First-principles data

Calculations on La_Ga in ZnInGaO₄ (R3m, No. 160) (dopant-favourable growth limit, (Δμ_La, Δμ_Ga) = (-7.9, -3.76) eV with respect to the elements) with r2SCAN with HSE06 band edges + a polaron self-interaction correction (remark: not converged with the cell's size; not checked against measurements) yield a formation energy with Fermi level at valence band top (charge +1) of 1.87 eV.
Calculations on Cr_Zn in ZnTe (F4̄3m, No. 216) (dopant-favourable growth limit, (Δμ_Cr, Δμ_Zn) = (0, -0.26) eV with respect to the elements) with r2SCAN+rVV10 with HSE06 band edges (remark: not checked against measurements) yield a formation energy with Fermi level at valence band top (charge +1) of 0.53 eV, a formation energy with Fermi level at valence band top (charge 0) of 0.94 eV, a formation energy with Fermi level at valence band top (charge -1) of 2.20 eV and a formation energy with Fermi level in mid gap of 0.94 eV.
With r2SCAN with HSE06 band edges, we obtain for La on Si's site in 4H-SiC (P63mc) (on the 2a site with 4 C neighbours at a mean 1.88 Å, in the growth that favours it most, with chemical potentials relative to the elements of -1.03 eV for La and -0.58 eV for Si) (remark: not converged with the cell's size; not checked against measurements) a formation energy with Fermi level at valence band top (charge +2) of 5.24 eV, a formation energy with Fermi level at valence band top (charge +1) of 5.57 eV, a formation energy with Fermi level at valence band top (charge 0) of 6.32 eV, a formation energy with Fermi level at valence band top (charge -1) of 7.62 eV and a formation energy with Fermi level in mid gap of 6.05 eV.
Calculations on La_Ge in diamond-cubic Ge (dopant-favourable growth limit, (Δμ_La, Δμ_Ge) = (-2.26, 0) eV with respect to the elements) with r2SCAN with HSE06 band edges (remark: an unsure finite-size correction; not converged with the cell's size; not checked against measurements) yield a formation energy with Fermi level at valence band top (charge +1) of 2.69 eV, a formation energy with Fermi level at valence band top (charge 0) of 3.08 eV, a formation energy with Fermi level at valence band top (charge -1) of 3.49 eV and a formation energy with Fermi level in mid gap of 3.07 eV.